| Compound | Case | Theory | Remark | ΔE, separated reactants → adsorbed products [eV] | E(separated products) − E(separated reactants) [eV] |
|---|---|---|---|---|---|
| amorphous SiO2 surface bearing 4.1 OH groups per nm² | reaction [C4H7O2]* + HfCp(NMe2)3 → NMe2* + [C4H7O2]Hf(C5H5)(NMe2)2 (HfCp(NMe2)3 = (cyclopentadienyl)tris(dimethylamido)hafnium) at a full inhibitor layer of butanoic acid (bound by nPrCOOH + OH* → C4H7O2* + H2O; 3.4 per nm²), supercell area of 1.45 nm² | ωB97M-V//r²SCAN+rVV10 | not checked against measurements; one patch of a glass that a learned potential made; the slab has a lower form | -1.46 | -0.43 |